Within MS0, rhenium substituting for niobium in AlB2-type niobium diboride (1 in 8) (remark: doubtful: it includes the strain energy of another functional's geometry) is found to have a substitution energy E_sub of 3.0 eV. scandium orthophosphate (ScPO₄) [#63] was studied in PBEsol, where its ΔEf equals -3.0 eV per atom. Within PBEsol, ordered Sn₀.₅Ge₀.₅Sc₂Te₄ [#21] (remark: doubtful: it relaxed to a cell whose proportions differ from the given one's by over 8%) is found to have a GeSc₂Te₄–SnSc₂Te₄ mixing energy (I-4m2 endmembers as reference) of -2.131 meV per atom. Within r2SCAN+D3(BJ)+SOC, a neutral zinc monovacancy in CaZnSbH [#156] (36-atom cell) is found to have a theoretical width of the largest electronic gap close to EF of 1.140 eV and a theoretical highest occupied to lowest unoccupied eigenvalue gap of 0.000 eV.